{"compound": "CuAl", "space_group": "C2/m", "system": "Ni_{Cu} center, Wyckoff position 2a of Cu, monoclinic cell with β = 125°", "method": "r²SCAN", "remark": "not checked against measurements", "formation energy relative to the most stable Ni site in the extreme Cu-rich limit, where a native defect has zero formation energy [eV]": 0.16, "formation energy relative to the most stable Ni site in the extreme Al-rich limit, where a native defect has zero formation energy [eV]": 0.16, "relative formation energy of Ni (most stable site = 0) at chemical potentials midway between the two limits [eV]": 0.16}